Simulation summary

monoclinic Bi$_{3}$AsTe$_{3}$ (space group P2$_{1}$/m) by r2SCAN+rVV10 → bulk modulus K 29 GPa
tetragonal Ag$_{2}$ZnSnTe$_{4}$ (space group I$\bar{4}$) by r2SCAN+rVV10 → bulk modulus K 47 GPa
orthorhombic Sr$_{2}$Si$_{5}$N$_{8}$ (space group Pmn2$_{1}$) by r2SCAN → bulk modulus K 169 GPa
alpha-Co$_{2}$Si by r2SCAN → bulk modulus K 237 GPa